half-Heusler ScNiSb (No. 216), (110) surface, 10.7 Å film; DFT (PBE); work function Φ 3.86 eV
1T-HfS2, two-dimensional crystal, 3 layers; PBE+D3(BJ); effective mass of electrons 0.44 m_e
GaAlNP (No. 17); PET-OMAD-S (machine-learned potential); bulk modulus B0 118 GPa
InTiF4 (No. 215); mBJ; largest atomic spin magnetic moment 0.902 μB